Calculated properties

With HSE06 + Boltzmann transport with a constant mean free path, we obtain for CuHfSi (Pnma) (r2SCAN structure, axes b < a < c) (remark: the same calculation in r2SCAN missed its lab check) an ordinary R$_{H}$ (B ∥ a, B → 0, 295 K) of 2.85 ×10⁻¹⁰ m³/C, a low-field ordinary Hall constant at 295 K for a field applied along the b direction (positive if hole-like) of 4.12 ×10⁻¹⁰ m³/C, a weak-field ordinary Hall constant at 295 K for a c-axis field (positive if hole-like) of 1.37 ×10⁻¹⁰ m³/C and a low-field ordinary Hall constant at 295 K, averaged over field directions (positive if hole-like) of 2.78 ×10⁻¹⁰ m³/C.
Calculations on the gas-phase dissociative electron attachment e⁻ + HfMe(OMe) → HfMe⁻ + OCH3 with B2GP-PLYP-D3(BJ)//ωB97X-D3(BJ) (remark: not checked against measurements) yield a minimum energy thermochemically required for the reaction at 0 K of 5.26 eV.
With CCSD(T)//ωB97X-D3(BJ), we obtain for LuS(g) + e⁻ → Lu(g) + S⁻(g) (remark: not checked against measurements; includes a large, rough spin-orbit shift; an atom's spin-orbit lowering may be too small) a minimum energy thermochemically required for the reaction at 0 K of 3.02 eV.
With r2SCAN+rVV10, we obtain for polar orthorhombic (Pca21) HfO2 with Mg on 3.12% of the cation sites and compensating vacancies on 1.56% of the O sites ((001) film at -3% biaxial strain, one quasi-random Hf31MgO63 cell, single domain, axis 1 the long one and 3 along the polarization as counted from fluorite) (remark: not checked against measurements) an effective d$_{33}$ of a film clamped by its substrate, along the film normal of -0.65 pm/V.